DFT results

Compound & Case & Theory & Remark & Thickness above which it is more stable than the rutile (P42/mnm) phase (at that phase's density) [nm] \\
\hline
free film of brookite (Pbca) TiO2 & with water at a chemical potential of -1.0 eV from a free molecule's energy at 0 K, from bulk and surface energies alone & LDA on r2SCAN+rVV10 geometries & the same calculation in r2SCAN+rVV10 missed its lab check; probably wrong, as the bulk phases come out in the wrong order; rough under about 2 nm & 0.97 \\